Calculated properties

SiH$_{3}$ on the hfac-covered Rh(211) surface (1.7 hfac nm⁻²), 1.78 nm² cell, hfac: hexafluoroacetylacetonate by rev-vdW-DF2 (remark: an adsorbed state may be short-lived; the layer has a lower arrangement that the search missed; the search may have missed a lower arrangement of the layer) → sum of net atomic Bader charges over the adsorbate 0.70 e, adsorption-induced work function change -0.06 eV, ω$_{max}$ of the adsorbate (harmonic) 2167 cm-1
H-terminated Si(111) (apart from the reaction site), band of the bend of SiH bonded to two Cl and Si (2 modes per cell) at the reacting site after the step SiHCl3(g) → SiHCl2* + Cl* (at two neighbouring top atoms (bare Si and bare Si)), 1.2 nm² per periodic cell by r²SCAN+rVV10 (remark: not checked against measurements; the product may have lower forms) → surface-normal component of the infrared intensity per cell 58 km/mol
the reaction Ru(EtCp)2* → Ru(EtCp)* + (EtCp)* on Al-terminated RuAl(100) precovered with 2.5 CH3 per nm², 1.61 nm² cell by harmonic transition-state theory on r²SCAN+rVV10//rev-vdW-DF2 (remark: the same calculation in rev-vdW-DF2 missed its lab check on clean surfaces' barriers; the saddle has no imaginary mode on a rigid slab; DFT didn't follow the whole path; may be too fast, as any rise to the separated fragments isn't counted) → log10(k$_{f}$/s⁻¹) at 200 °C -13.4, log10(k$_{f}$/s⁻¹) at 300 °C -8.9, log10(k$_{f}$/s⁻¹) at 400 °C -5.8, log10(s$_{r}$) at 300 °C, with s$_{r}$ the reactive sticking coefficient without blocking by the layer -16.9
amorphous gallium zinc oxide with an atomic Ga:Zn ratio of 1:1, Zn atom (bonded to 4 O; 3.39 Å from the defect) at interstitial H (charge +1; as a hydroxyl; nearest metals Ga at 2.4 Å, Ga at 2.5 Å, Ga at 2.6 Å, Zn at 2.9 Å and Zn at 3.1 Å) by LAK on r²SCAN geometries (remark: such values missed their lab check; a learned potential made the glass; includes a lasting rearrangement of the glass) → ⁶⁷Zn quadrupolar coupling constant C_Q -22.8 MHz
3C-SiC [F-43m], Mg on Si's site, 3C polytype, charge -1, spin 1/2, about C3v symmetry, nucleus: Si with 4 C at 1.86 to 1.89 Å, 1.86 Å from the atom with the most spin, mean of 3 alike by DFT-HSE06 (remark: the isotropic part lacks core polarization) → ²⁹Si A-tensor principal component of least magnitude 26.7 MHz, middle principal silicon-29 HFC value by magnitude 27.0 MHz, largest-magnitude principal value of the ²⁹Si hyperfine tensor 28.7 MHz
clean (111) surface of copper, band of the C-C stretch of CH bonded to two C (mixed with the bend of CH bonded to two C; the highest in wavenumber of 3 such; 2 modes per cell) at the reacting site after the step aniline → NHPh* + H* (aniline dissociates at a bond to H), 0.9 nm² per periodic cell by r²SCAN+rVV10 (remark: the product may have lower forms) → assigned motion's contribution to the vibrational band 62 %
Ti(cyclo[CCHCHCHCH])(CH3)2Cp adsorbed on Si/Ti-terminated C54-TiSi2(131) (axes a < b < c) by r²SCAN+rVV10//rev-vdW-DF2 (remark: the same calculation in rev-vdW-DF2 missed its lab check; an adsorbate's ring lies on the surface, and has nearly left its metal) → energy of formation from Ti(s), CH$_{4}$(g) and H$_{2}$(g) 11.06 eV
α-cristobalite SiO$_{2}$(101) surface with 4.9 single silanol groups per nm², band of the symmetric Si-C stretch of CH3 bonded to Si (mixed with the symmetric Si-O stretch of O bonded to two Si; one mode per cell) at the reacting site before the step O-SiMe3* + MoO2Cl2 → O-MoO2Cl* + SiMe3Cl (earlier: SiMe3(NMe2) binds at O-H and loses NMe2 as HNMe2), 1.6 nm² per periodic cell by r²SCAN+rVV10 (remark: such values missed their lab check in r2SCAN+rVV10; less sure, as it couples to atoms that were held) → ν̃_harm 600 cm-1, ω$_{harm}$ (D in place of H) 545 cm-1
gas-phase dissociative ionization e⁻ + Sn(iPr)(NMe2)2 → Sn(iPr)(NMe2) + NMe2⁺ (rearranged) + 2 e⁻ by ωB97M-V//ωB97X-D3(BJ) (remark: not checked against measurements) → E$_{th}$ (thermochemical, 0 K) 6.86 eV
reaction Hf(CH3)2Cp2* + H* → Hf(CH3)Cp2* + CH4* on Hf/N-terminated HfN(100) by rev-vdW-DF2 (remark: this method missed its lab check; an adsorbed state has a lower form, perhaps behind a barrier; further bonds break past the saddle) → transition-state energy relative to the separately adsorbed reactants 1.83 eV
amorphous gallium zinc oxide with an atomic Ga:Zn ratio of 2:1, O atom (bonded to 2 Ga and 1 Zn at 1.78 to 1.95 Å), sample 6, generated by quenching, no defect introduced by HSE06 on r²SCAN geometries (remark: such values missed their lab check; a learned potential made the glass) → ¹⁷O NMR quadrupolar coupling parameter C_Q 4.94 MHz
amorphous Ga-Zn oxide (Ga:Zn = 1:2), Ga atom (bonded to 4 O; 3.12 Å from the defect) at an O vacancy holding two H (charge 0; as two H on metals; the missing O was bonded to 1 Ga and 3 Zn; nearest metals Ga at 1.7 Å, Zn at 2.2 Å, Zn at 2.4 Å, Zn at 2.5 Å and Zn at 3.3 Å) by LAK on r²SCAN geometries (remark: such values missed their lab check; a learned potential made the glass; includes a lasting rearrangement of the glass) → ⁷¹Ga quadrupolar coupling constant C_Q -11.7 MHz
W2C [P-31m], K migration by the vacancy mechanism, on W's site, paired with a vacancy of W, rich limits set by the pure elements or spontaneous vacancies, ignoring other compounds by RPBE on r²SCAN geometries (remark: the same calculation in r2SCAN missed its lab check; diffusion in real samples may be far faster) → activation energy for diffusion including vacancy formation in the tungsten-rich limit 4.01 eV, activation energy for diffusion including vacancy formation in the carbon-rich limit 3.96 eV
Ge–Si bond oxidation by peracetic acid in water (Ge(OH)$_{2}$F–SiH$_{3}$ cluster model of SiGe), 3 additional explicit water molecules, 1 M etchant, stepwise oxidation by PBE0-D3(BJ)/SMD//B3LYP-D4 (remark: this method missed its lab check) → relative Gibbs energy of intermediate 1 (adduct, 25 °C, separated reactants = 0) 37.8 kJ/mol, Gibbs energy of the second transition state relative to the separated reactants (Si-O forms and Ge-O breaks, 25 °C) 60.1 kJ/mol, relative free energy of the second intermediate (reference: separated reactants), bond not yet broken, 25 °C 54.8 kJ/mol, Gibbs energy of the third transition state relative to the separated reactants (Ge-O forms, Ge-Si breaks, O-O breaks and H transfer, 25 °C) 57.9 kJ/mol
amorphous InGaZnO4 (cooled at 3 K/ps), O atom (bonded to 1 Ga and 2 Zn; to 1 Ga and 3 Zn without the defect; 2.53 Å from the defect) at an O vacancy (charge +2; the missing O was bonded to 1 Ga and 2 Zn; nearest metals Zn at 2.2 Å, Ga at 2.7 Å, Zn at 2.8 Å, Zn at 3.0 Å and Ga at 3.5 Å) by HSE06 on r²SCAN geometries (remark: such values missed their lab check; a learned potential made the glass; includes a lasting rearrangement of the glass) → ¹⁷O NMR quadrupolar coupling parameter C_Q 5.62 MHz
gaseous FeMe, name: methyliron by binary-encounter-Bethe (BEB) theory on G0W0 levels//ωB97X-D3(BJ) (remark: not checked against measurements) → electron-impact ionisation rate coefficient for Maxwellian electrons at kT = 2 eV 6.7e-16 m³/s, electron-impact ionisation rate coefficient for Maxwellian electrons at kT = 3 eV 3.5e-15 m³/s, electron-impact ionisation rate coefficient for Maxwellian electrons at kT = 5 eV 1.6e-14 m³/s, electron-impact ionisation rate coefficient for Maxwellian electrons at kT = 10 eV 6.6e-14 m³/s
gas-phase dissociative electron attachment e⁻ + TaCl3(OEt) → TaCl2(OEt)⁻ + Cl by CCSD(T)//ωB97X-D3(BJ) (remark: not checked against measurements) → E$_{th}$ (thermochemical, 0 K) 3.36 eV
β-Si$_{3}$N$_{4}$(0001) with 6.0 surface NH$_{2}$ and 6.0 surface NH species per square nanometre, reaction N-H* + HfCl4 → N-HfCl3* + HCl (first ligand exchange), in-plane supercell area 1.50 nm² by HSE06-D3(BJ)//r²SCAN+rVV10 (remark: r2SCAN+rVV10 missed its lab check on barriers; a higher saddle may lie on the way; a lower path may exist) → forward reaction barrier from the adsorbed state 0.89 eV
cubic cadmium(II) telluride, molybdenum-for-cadmium substitution ($\mathrm{Mo_{Cd}}$), M$_{tot}$ = 2 μ_B at q = +2, M$_{tot}$ = 3 μ_B at q = +1 by DD-r²SCAN (remark: such values missed their lab check) → vertical photoluminescence energy for electron capture at charge +2 0.91 eV, vertical photoionization energy for electron emission from charge state +1 1.64 eV, E$_{em}$ for hole capture at q = +1 (vertical, if radiative) 0.16 eV, E$_{abs}$ for hole photoemission to the valence band from q = +2 (vertical) 0.89 eV
polar orthorhombic (Pca21) Hf0.5Zr0.5O2 with Sr on 3.12% of the cation sites and W on 3.12% of the cation sites, stress-free, one quasi-random Hf15Zr15SrWO64 cell, single domain, axis 1 the long one and 3 along the polarization as counted from fluorite by DFT-r2SCAN (remark: not checked against measurements) → C44 86 GPa, C55 77 GPa, C66 118 GPa
m-hafnium(IV) oxide, complex formed by a silicon-for-hafnium substitution and a silicon-for-hafnium substitution ($\mathrm{Si_{Hf}}$–$\mathrm{Si_{Hf}}$), charge +1, spin 1/2, about C1 symmetry, nucleus: O with 1 Si at 1.75 Å and 2 Hf at 2.27 to 2.59 Å, with the most spin by PBEsol on HSE06 geometries → a$_{iso}$(¹⁷O) -36.5 MHz, ¹⁷O dipolar hyperfine coupling T (A∥ = a$_{iso}$ + 2T) -71.9 MHz, eQV_zz/h at the ¹⁷O nucleus 6.90 MHz, site spin magnetisation (Voronoi-cell integration) 0.457 electrons
Ti at the coincidence interface between Ru(0001) and bilayer graphene, one solute atom per 0.82 nm², matched at 13:16 surface cells, rotated by 13.9°, graphene strained by -1% and -1% by rev-vdW-DF2 (remark: the same calculation in r2SCAN missed its lab check; an idealized interface, with no sites tried inside the graphene) → Rice-Wang embrittlement energy per solute atom, signed negative for embrittlers and positive for cohesion enhancers, solute ending up on the Ru fracture surface 0.51 eV
amorphous TiSi2O6, one He atom, at one cell's bottleneck, in a ring of 3 Ti, 3 Si and 6 O atoms, centred 2.26 Å from the nearest atom of the undisturbed glass, closest contact He to O 2.40 Å by transition-state theory on r²SCAN+rVV10 (remark: not checked against measurements; a learned potential made the glass; uncertain by an order of magnitude or more; a real film may be far more permeable) → log₁₀ gas permeability in mol·m/(m²·s·Pa), that cell, dilute limit, 25 °C -17.6, log₁₀ gas permeability in mol·m/(m²·s·Pa), that cell, dilute limit, 200 °C -15.9, log₁₀ gas permeability in mol·m/(m²·s·Pa), that cell, dilute limit, 400 °C -15.0, log₁₀ gas permeability in mol·m/(m²·s·Pa), that cell, dilute limit, 900 °C -14.1
β-gallium sesquioxide, complex formed by a zinc-for-gallium substitution and an aluminum-for-gallium substitution ($\mathrm{Zn_{Ga}}$–$\mathrm{Al_{Ga}}$), charge -1, on the Ga site with 6 O at 1.94 to 2.07 Å, atom: Zn with 6 O at 1.99 to 2.23 Å, part of the defect by PBEsol ΔSCF on r²SCAN geometries (remark: such values missed their lab check, which had only other elements) → Zn 2p BE shift referenced to the zinc-on-gallium defect with charge -1 0.04 eV